Simulation summary

Sr2O5I(001) [C2, no. 5], 16.9-Å-thick slab / DFT (r2SCAN) / density of electronic states g(E) within roughly 0.2 eV on either side of the Fermi level: 0.473 states/eV per atom
Au5In2Sb2 [P-3m1], (11-20) surface, 8.2 Å film / hybrid DFT (HSE06) / density of electronic states g(E) within roughly 0.2 eV on either side of the Fermi level: 0.341 states/eV per atom
ScFe4P2 [P42/mnm], (001) surface, 8.8 Å film / DFT-PBEsol / density of electronic states g(E) within roughly 0.2 eV on either side of the Fermi level: 0.767 states/eV per atom / spin polarization near the Fermi level: -6.66 % / largest local magnetic moment (spin contribution): 2.073 Bohr magnetons
AgAuHf, (110) film, thickness ≈ 8 Å, Cd substituted for the outermost Ag / hybrid DFT (HSE06) / density of electronic states g(E) within roughly 0.2 eV on either side of the Fermi level: 0.493 states/eV per atom
CoTiGe2(100) [P4/nmm, no. 129], 9.2-Å-thick slab / DFT-PBEsol / density of electronic states g(E) within roughly 0.2 eV on either side of the Fermi level: 0.609 states/eV per atom
Fe5V4Nb(110) [P4/mmm, no. 123], 4.0-Å-thick slab / WC (remark: doubtful) / density of electronic states g(E) within roughly 0.2 eV on either side of the Fermi level: 0.992 states/eV per atom / spin polarization near the Fermi level: -17.71 % / largest local magnetic moment (spin contribution): 1.311 Bohr magnetons
Ag7Au3(001) [C2/m, no. 12], 14.3-Å-thick slab / v2-sregTM (remark: doubtful) / density of electronic states g(E) within roughly 0.2 eV on either side of the Fermi level: 0.313 states/eV per atom
ScPtNiGa [P-6m2], (11-20) surface, 4.1 Å film / DFT (r2SCAN) / density of electronic states g(E) within roughly 0.2 eV on either side of the Fermi level: 0.598 states/eV per atom
Heusler SnPd2Hf(110) [Fm-3m, no. 225], 9.2-Å-thick slab / optB88-vdW / density of electronic states g(E) within roughly 0.2 eV on either side of the Fermi level: 0.606 states/eV per atom
LaFe2PN [Cmcm] / DFT (r2SCAN) / density of electronic states g(E) within roughly 0.2 eV on either side of the Fermi level: 0.655 states/eV per atom
BaRhCu2 [R-3m], (11-20) surface, 6.4 Å film / rev-vdW-DF2 / density of electronic states g(E) within roughly 0.2 eV on either side of the Fermi level: 0.683 states/eV per atom
AlCoNb(100) [Pnma, no. 62], 12.1-Å-thick slab / DFT-PBEsol / density of electronic states g(E) within roughly 0.2 eV on either side of the Fermi level: 0.903 states/eV per atom